[DFT (LDA)] La3AsS2 (Immm): cell volume per atom = 25.5 A^3/atom